First-principles data

2H-molybdenum disulphide, pair made of a carbon-on-sulfur substitution and a fluorine-on-sulfur substitution, 2H structure, cell fixed at measured values, net charge 0, local symmetry C_3v / DFT-PBEsol / mean separation of the defect's carbon atom from 3 neighbouring molybdenum atoms 1.992 Å / mean separation of the defect's fluorine atom from 3 neighbouring molybdenum atoms 2.294 Å